1. PtNO2F6 in Cmmm, orthorhombic, at 4 gigapascals: r²SCAN+D3(BJ) atomic volume 11.3 Å3/atom
2. RbY2TlSe4 in P-6m2, hexagonal, biaxial ε∥ = +2%, (11-20) plane: SG4 computed Eg 1.56 eV
3. BaC2 in C2/c, monoclinic: r2SCAN VRH shear modulus G 8.94 GPa, isotropic Young's modulus in the Voigt–Reuss–Hill (VRH) scheme 25.01 GPa, Poisson's ratio (Voigt–Reuss–Hill average) 0.399, isotropic aggregate VP 3.724 km/s, vt (polycrystal) 1.529 km/s
4. CrCo2 in Cmcm, orthorhombic: PET-OMat-S (machine-learned potential) VRH shear modulus G 113.5 GPa, isotropic Young's modulus in the Voigt–Reuss–Hill (VRH) scheme 289.6 GPa, Poisson's ratio (Voigt–Reuss–Hill average) 0.276, isotropic aggregate VP 6.439 km/s, vt (polycrystal) 3.583 km/s, Debye characteristic temperature from elastic data 540.2 K